| Formula | Symmetry | System | Method | Remark | Result |
|---|---|---|---|---|---|
| AgP2VS6 | - | magnesium replacing phosphorus in a sheet, 1/4 substitution | r2SCAN | not the ground state | total spin moment per cell 2.998 μB; maximum site-projected spin moment 1.677 μB |
| fcc nickel | - | substitutional scandium atom, 1/27 substitution | PBEsol | doubtful | total spin moment per cell 13.49 μB |
| ZnCd3Te4 | No. 6 | neutral cadmium vacancy (site 3 of 3), cell size N_atoms = 32 | r2SCAN | doubtful: the moment doesn't fit the electron count, so bands are partly filled on this k-mesh | total spin moment per cell 1.219 μB; maximum site-projected spin moment 0.160 μB |
| InGa3Al2As6 | P1 | neutral As vacancy (site 6 of 6), 24-atom cell | PBEsol | doubtful | total spin moment per cell 0.332 μB; maximum site-projected spin moment 0.040 μB |
| Sn3ZrS8 | No. 164 | phosphorus replacing sulfur (site 4 of 4), 1/24 substitution | r2SCAN+rVV10 | - | total spin moment per cell 1 μB; maximum site-projected spin moment 0.301 μB |
| ZrV2O7 | Pa-3 | Ru substituting for V, 1 in 8 | vdW-DF2 | - | total spin moment per cell 1 μB; maximum site-projected spin moment 0.521 μB |
| Ga6NP5 | No. 156 | neutral phosphorus vacancy (site 3 of 5), cell size N_atoms = 48 | HSE06 | doubtful | total spin moment per cell 0.500 μB; maximum site-projected spin moment 0.059 μB |
| 3R beta-CuCNS | - | vanadium replacing copper, 25% V doping | HSE06 | - | total spin moment per cell 4 μB; maximum site-projected spin moment 2.830 μB |
| half-Heusler RhTiSb | No. 216 | scandium replacing titanium, 1/8 substitution | TASK | doubtful | total spin moment per cell 0.410 μB; maximum site-projected spin moment 0.064 μB |
| beta-TaNO | No. 14 | lutetium replacing tantalum, 6.25% Lu doping | vdW-DF-C09 | doubtful: the moment doesn't fit the electron count, so bands are partly filled on this k-mesh | total spin moment per cell 1.428 μB; maximum site-projected spin moment 0.332 μB |
| Zn6HgCdSe8 | No. 111 | antimony replacing zinc (site 1 of 3), 16.7% Sb doping | r2SCAN+D3(BJ) | - | total spin moment per cell 0.960 μB; maximum site-projected spin moment 0.345 μB |
| Bi2Te2S | No. 2 | neutral tellurium-on-bismuth antisite defect (6-fold site), cell size N_atoms = 30 | r2SCAN | doubtful: the moment doesn't fit the electron count, so bands are partly filled on this k-mesh | total spin moment per cell 0.659 μB; maximum site-projected spin moment 0.073 μB |
| Be2SSe | No. 115 | arsenic replacing sulfur, 6.25% As doping | PBEsol+D4 | - | total spin moment per cell 0.902 μB; maximum site-projected spin moment 0.203 μB |
| InAg2NaCl6 | No. 146 | lead replacing indium, 1/4 substitution | r2SCAN+rVV10 | doubtful | total spin moment per cell 0.497 μB; maximum site-projected spin moment 0.049 μB |
| monoclinic sodium hexafluoroferrate | - | neutral interstitial hydrogen, cell size N_atoms = 40 | PBEsol | - | total spin moment per cell 19 μB; maximum site-projected spin moment 3.967 μB |
| AlIn2PAs2 | No. 156 | silicon replacing arsenic (site 3 of 4), 1/16 substitution | HSE06 | doubtful: a missing or small moment may come from starting with too little spin, or none | total spin moment per cell 0.000 μB; maximum site-projected spin moment 0.000 μB |